- α-quartz SiO2, P_{O}, net spin moment: 2 μB for charge +1, 1 μB for charge 0: DD-r²SCAN (remark: the spin is unsure; such barriers missed their lab check, and real ones can be far lower) classical thermal barrier for hole capture from the 1D configuration-coordinate model, starting charge state 0 1.70 eV, ΔEb for h⁺ capture (Marcus), initial charge state 0 1.31 eV
- monoclinic Au2BaSb2 (P21/m), r2SCAN-relaxed structure, b < a < c: r²SCAN + SOC + Boltzmann transport with a constant mean free path (remark: the same calculation in r2SCAN missed its lab check; without dispersion, so weakly bound layers or chains may lie too far apart; so anisotropic that a polycrystal's value can lie far from the mean) direction-averaged initial slope dρ_H/dB of the ordinary Hall resistivity at 295 K (negative if electron-like) 0.823 ×10⁻¹⁰ m³/C
- Si, Vac_{Si}–Zn_{Si} pair, charge -1, spin 1/2, about Cs symmetry, nucleus: Si with 4 Si at 2.35 to 2.36 Å, 3.98 Å from the atom with the most spin, mean of 2 alike: PBEsol on HSE06 geometries (remark: the isotropic part lacks core polarization) isotropic hyperfine interaction with the ²⁹Si nucleus -6.23 MHz, axial component b of the ²⁹Si hyperfine tensor (A∥ = a + 2b) -2.35 MHz
- zinc-blende GaAs (F-43m), Cd on Ga's site, charge -1, no free-carrier scattering, 1e20 defects/cm³: PBEsol (partly with r²SCAN force constants) + T-matrix and Boltzmann transport (remark: the same calculation in r2SCAN missed its lab check on dopants that give free carriers; the defect's scattering is probably a little low) LTC at 300 K with the defect modelled solely by changes in interatomic force constants 27.0 W m-1 K-1
- an interstitial H2 molecule in amorphous Ga-Zn oxide (Ga:Zn = 1:1), mean over sites beside voids: HISS (remark: a learned potential made the glass; not checked against measurements) lowest single-step barrier for H2 → M–H + OH (q = 0) 0.75 eV, E_mig of the lowest-barrier single jump of H2 at q = 0 0.77 eV
- gas-phase dissociation SiCl2(OEt) → SiCl2 + OEt: B2GP-PLYP-D3(BJ)//ωB97X-D3(BJ) (remark: not checked against measurements; a structure keeps a stray imaginary mode) bond dissociation energy at 0 K 3.11 eV
- unsupported ultrathin film of rutile-phase TiO2 (P42/mnm) consisting of 6 cation planes parallel to (100), 2×2 supercell, 3 NH3 adsorbed on each surface per 54 Å² cell: r²SCAN+rVV10 (remark: not checked against measurements) surface stress along the 5.90 Å cell edge (tensile positive) 0.49 N/m, in-plane surface stress normal to the 5.90 Å lattice vector (positive = tensile) -1.64 N/m, magnitude of the shear component of the surface stress along the 5.90 Å axis 0.00 N/m
- isolated Na⁰–Y⁰ atom pair, state: lowest found, energy reference: free atoms: scalar-relativistic MP2 (remark: not checked against measurements) interaction energy at a separation of 0.3 Å 3339.2 eV, interaction energy at a separation of 0.35 Å 2277.3 eV, interaction energy at a separation of 0.4 Å 1619.0 eV, interaction energy at a separation of 0.45 Å 1192.3 eV, interaction energy at a separation of 0.5 Å 897.4 eV, interaction energy at a separation of 0.6 Å 513.0 eV